DFT results

Task: estimate the r²SCAN result for Cu2HgSiTe3S (space group No. 8).
Answer: magnetization M 0.00 μB per atom

Task: estimate the r2SCANh result for half-Heusler niobium iron antimonide.
Answer: V/N 17.1 Å3/atom